Simulation summary

ωB97M-V/SMD//B3LYP-D4 with no outer waters predicts that the monocation [Bi(H3SiO4)2(H2O)3]⁺ in water solution (roughly square pyramidal, singlet, ligand bound by 2 O, protonated at O ×6; ligand, in any protonation state: silicate) has an intrinsic atomic orbital charge on Bi of 1.84 e, a mean intrinsic atomic orbital charge per H3SiO4 ligand of -0.57 e, a mean intrinsic atomic orbital charge per water ligand of 0.10 e and an intrinsic atomic orbital charge on the most positive H of 0.437 e.